We ran r2SCAN-D4//ωB97X-D3(BJ) on gaseous SF5Cl (name: chloropentafluorosulfur) (remark: not checked against measurements) and found that its vertical IP is 12.37 eV, its EA (vertical) is 0.85 eV and its VDE (anion) is 4.22 eV. We ran r2SCAN-D4//ωB97X-D3(BJ) on gaseous OiPr (name: isopropoxyl radical) (remark: not checked against measurements) and found that its vertical IP is 9.73 eV, its adiabatic ionisation potential (AIP) for forming the rearranged cation is 5.68 eV, its EA (vertical) is 1.42 eV and its VDE (anion) is 1.77 eV. When gaseous SnClI2 (name: chlorodiiodotin) is calculated with PBE0-D3(BJ)//ωB97X-D3(BJ) (remark: not checked against measurements), the vertical IP is 8.56 eV, the adiabatic ionization potential is 7.98 eV and the adiabatic electron affinity (AEA) is 3.85 eV. When gaseous CF3I (name: trifluoroiodomethane) is calculated with CCSD(T)//ωB97X-D3(BJ), the vertical IP is 10.49 eV and the adiabatic ionization potential is 10.21 eV. When gaseous GeMe(NH2)2 (name: diamido(methyl)germanium) is calculated with r2SCAN-D4//ωB97X-D3(BJ) (remark: not checked against measurements), the vertical IP is 6.96 eV, the adiabatic ionization potential is 6.00 eV, the EA (vertical) is 0.46 eV, the adiabatic electron affinity (AEA) is 1.24 eV and the VDE (anion) is 2.13 eV. We ran PBE0-D3(BJ)//ωB97X-D3(BJ) on gaseous ZrCpMe2 (name: (cyclopentadienyl)dimethylzirconium) (remark: not checked against measurements) and found that its vertical IP is 6.14 eV, its adiabatic ionization potential is 5.86 eV and its EA (vertical) is 0.13 eV. When gaseous Hf(NEt2)4 (name: tetrakis(diethylamido)hafnium) is calculated with PBE0-D3(BJ)//ωB97X-D3(BJ) (remark: not checked against measurements), the vertical IP is 6.73 eV and the adiabatic ionization potential is 6.56 eV. When gaseous SbCl5 (name: antimony pentachloride) is calculated with B2GP-PLYP-D3(BJ)//ωB97X-D3(BJ) (remark: not checked against measurements), the vertical IP is 11.36 eV, the adiabatic ionization potential is 10.38 eV, the EA (vertical) is 2.46 eV, the adiabatic electron affinity (AEA) is 3.59 eV and the VDE (anion) is 4.32 eV.